4H-SiC, substitutional silver impurity at the silicon site, 4H polytype, charge 0, spin 3/2, on the hexagonal site of Si, about C3v symmetry, nucleus: C with 3 Si at 1.85 Å and 1 Ag at 2.15 Å, 2.15 Å from the atom with the most spin, mean of 4 alike; PBEsol on HSE06 geometries; isotropic ¹³C hyperfine coupling a 9.89 MHz; axial ¹³C hyperfine coupling b (A∥ = a + 2b) 10.4 MHz; net spin on the atom (in its Voronoi cell) 0.379 electrons